Simulation summary

Formula	Symmetry	Case	Method	Remark	Result
elementary step acac* + NH3* -> Hacac* + NH2* on the Mo(110) surface	-	Hacac: acetylacetone (enol), acac: acetylacetonate	rev-vdW-DF2	the barrier may be too low, as DFT didn't follow the whole path	N-H distance in the transition state (breaking bond) 1.49 Å; O-H distance in the transition state (forming bond) 1.10 Å; magnitude of the transition state's imaginary frequency (rigid slab) 416 cm-1; net Bader charge on the adsorbate in the transition state -1.77 e; zero-point correction to the forward barrier -0.11 eV
antipolar orthorhombic (Pbca) ZrO2 with Y on 6.25% of the cation sites and compensating vacancies on 1.56% of the O sites, with the dopants filling adjacent cation planes in turn, normal to the polar phase's b axis	-	stress-free, Zr30Y2O63 cell	r2SCAN+rVV10	not checked against measurements	energy relative to the polar Pca21 phase -10.9 meV per formula unit
bond scission in cyclo[CH(SiI)CHCHCHCH]* giving (Cp)* and SiI* on the Si-terminated (210) facet of TiSi (cell edges b < c < a)	-	-	harmonic transition-state theory on RPBE//rev-vdW-DF2	the saddle has no imaginary mode on a rigid slab; the saddle is mainly another motion than the bond's breaking	log10 of the forward rate constant in s⁻¹ (200 °C) 5.7; log10 of the forward rate constant in s⁻¹ (300 °C) 6.8; log10 of the forward rate constant in s⁻¹ (400 °C) 7.5; log10 of the backward rate constant in s⁻¹ (300 °C, per site at unit coverages) 5.4
cobalt-doped tetragonal ZrO2 (space group P42/nmc) with Co on 9.38% of its cation sites and compensating vacancies on 4.69% of its O sites	-	stress-free, one quasi-random Zr29Co3O61 cell	HSE06	the same calculation in r2SCAN+rVV10 missed its lab check; the tetragonal cell is distorted, and is tetragonal only on average	mean static permittivity (at fixed strain) 33.5; lowest principal static permittivity (at fixed strain) 21.5; middle principal static permittivity (at fixed strain) 33.9; highest principal static permittivity (at fixed strain) 45.2
appearance of Mn⁺ from gas-phase MnO under electron impact (co-products: O + 2 e⁻)	-	-	ωB97M-V//ωB97X-D3(BJ)	not checked against measurements	thermochemical threshold energy at 0 K 11.06 eV
monoclinic HfO2	P21/c, #14	substitutional P impurity at the O site, charge +2, spin 1/2, on the O site with 3 Hf at a mean 2.08 Å, about C1 symmetry, nucleus: Hf with 6 O at 2.04 to 2.20 Å and 1 P at 2.50 Å, 2.5 Å from the atom with the most spin	DD-PBE0 on HSE06 geometries	this charge is never the stable one; the isotropic part lacks core polarization	isotropic ¹⁷⁷Hf hyperfine coupling a 9.19 MHz; axial ¹⁷⁷Hf hyperfine coupling b (A∥ = a + 2b) 4.72 MHz
H2S adsorbed on single-layer MoS2 without a substrate	-	coverage 0.72 per nm², intact	HSE06-D3//r2SCAN+rVV10	not checked against measurements	adsorption energy (negative if bound) -0.25 eV
polar orthorhombic (Pca21) HfO2 with La on 6.25% of the cation sites and Ta on 6.25% of the cation sites	-	(001) film at +2% biaxial strain, one quasi-random Hf28La2Ta2O64 cell	r²SCAN	not checked against measurements	lattice constant a 5.379 Å; lattice constant b 5.171 Å; lattice constant c 5.045 Å
Cu_i in amorphous ZrSiO4	-	charge +2, mean over cells	r2SCAN+rVV10 on r2SCAN geometries	not checked against measurements; a learned potential made the glass	barrier to migrate 10 Å from its lowest site 2.03 eV
GaN in the flat-layer P6_3/mmc-type hexagonal structure (planarity imposed), 8.33% of cation sites occupied by B	-	clamped to the wurtzite phase's (0001) plane at -1% biaxial strain, one quasi-random Ga44B4N48 cell	LDA	not checked against measurements	lattice constant a 3.070 Å; lattice constant c 5.283 Å
C2H2 dissociation (C2H2* → 2 CH*) on the Si termination of IrSi(011) (b < a < c setting)	-	-	r2SCAN+rVV10//rev-vdW-DF2	the same calculation in rev-vdW-DF2 missed its lab check; a much lower path may exist	activation barrier from the adsorbed reactant 2.37 eV; energy of the transition state relative to the gas-phase reactant -0.23 eV
cubic BAs	F-43m	interstitial Cr	DD-RSH-CAM	-	distance from the Cr atom to its nearest neighbour, B (charge +1) 2.16 Å; distance from the Cr atom to its nearest neighbour, B (charge 0) 2.12 Å
amorphous In-Ga-Zn oxide (In:Ga:Zn = 4:2:3)	-	O atom (bonded to 1 In and 3 Ga at 1.91 to 2.25 Å), defect-free, quenched sample 6	r²SCAN	such values missed their lab check; a learned potential made the glass	quadrupole coupling C_Q of ¹⁷O 2.50 MHz; field-gradient asymmetry η 0.89
amorphous Ga2O3	-	Ga atom (neighbours O at 1.85, 1.87 and 1.87 Å; nearest metal Ga at 2.66 Å; 1.19 Å from the defect) with the most spin in its sphere at an O vacancy holding one H (charge 0; as H on metal; the missing O was bonded to 3 Ga; nearest metals Ga at 1.2 Å, Ga at 1.8 Å, Ga at 2.5 Å, Ga at 3.1 Å and Ga at 3.2 Å)	LAK on r2SCAN geometries	a learned potential made the glass; this form is never the stable one in HSE06	net s spin on the atom (in its PAW sphere) 0.123 electrons; net p spin on the atom (in its PAW sphere) 0.128 electrons; net d spin on the atom (in its PAW sphere) 0.008 electrons
amorphous InGaZnO4 of low density (5.53 g/cm³)	-	O atom (bonded to 1 In, 2 Ga and 1 Zn at 1.90 to 2.19 Å), defect-free, quenched sample 2	r²SCAN	such values missed their lab check; a learned potential made the glass	quadrupole coupling C_Q of ¹⁷O 3.28 MHz; field-gradient asymmetry η 0.33
CHC(ads) → CH(ads) + C(ads) on Ru(0001)	-	-	r2SCAN+rVV10//rev-vdW-DF2	not checked against measurements	reaction energy (each species adsorbed separately) -0.41 eV
amorphous oxide with a metal composition of In:Ga:Zn = 2:2:1	-	O atom (bonded to 2 In and 1 Ga at 1.78 to 2.17 Å), defect-free, quenched sample 7	r2SCAN with semicore states	such values missed their lab check; a learned potential made the glass	quadrupole coupling C_Q of ¹⁷O 4.69 MHz
gas-phase ion-pair formation e⁻ + Te(SiMe3) → Te⁻ + SiMe3⁺ + e⁻	-	-	ωB97M-V//ωB97X-D3(BJ)	not checked against measurements	thermochemical threshold energy at 0 K 7.11 eV
reaction step RhF6* + Al(N(CH3)2)2* → RhF5* + Al(N(CH3)2)2F* on RhAl(110) with both Al and Rh in the terminating layer	-	-	r2SCAN+rVV10//rev-vdW-DF2	this method puts whole depositions too far uphill	reaction energy (each species adsorbed separately) -4.36 eV
gas-phase reaction Zr(NMe2)2(OH)2 → Zr(NMe2)2(OH) + OH	-	-	PBE0-D3(BJ)	-	Zr-O distance to the leaving ligand in the reactant 1.946 Å; total Wiberg-Mayer bond order to the leaving ligand 0.96; relaxed force constant of the bond that breaks 301 N/m; Bader charge on the leaving ligand in the reactant -0.68 e; electronic dissociation energy to unrelaxed fragments 551 kJ/mol
formation of C2H6* and Zn* from Zn(C2H5)* and H* on Cu(111)	-	-	optB88-vdW//rev-vdW-DF2	this method puts whole depositions too far uphill	reaction energy (each species adsorbed separately) -0.39 eV
germanium (100) surface (2×1) whose dimers each carry one hydrogen atom and one OH group, with all the groups on the same side of the row	-	surface Ge atom (bonded to H and 3 Ge; 1.6 Å below the surface's top heavy atom; one of 4 alike)	HSE06 ΔSCF on r2SCAN+rVV10 geometries	a 3p hole stands in for the 3d one	core-level Ge 3d5/2 binding energy (from the vacuum level, calibrated to one measured line) 34.04 eV; core-level Ge 3d5/2 binding-energy shift (relative to the substrate's own line) 0.09 eV
reaction of HF with YCl2(H2O)–OY(OH)2(H2O) (model compound for Y2O3) that cleaves the Y–O linkage in aqueous solution	-	3 further explicit waters, etchant at 1 mol/L, a path on which the metal first binds the new group	r2SCAN-D4/SMD//B3LYP-D4	this method missed its lab check; the change with temperature is unreliable; the metal has fewer neighbors than in many solids, so may react far more easily than its film; the metal may hold too few waters; ωB97M-V's barriers on metals are below measured ones; forms with a further bridge, which can be much lower, were left out	log10 of the Eyring rate per bond in s⁻¹ (80 °C, 1 mol/L of etchant) 7.0
a single In adatom on bare TiN(100)	-	-	transition-state theory on r2SCAN+rVV10	this method missed its lab check on barriers; the program warned about an electronic state	rate per path of hopping in the easiest direction (25 °C) 5.2e+07 s⁻¹; rate per path of hopping in the easiest direction (100 °C) 3.9e+08 s⁻¹; rate per path of hopping in the easiest direction (250 °C) 3.8e+09 s⁻¹; rate per path of hopping in the easiest direction (400 °C) 1.4e+10 s⁻¹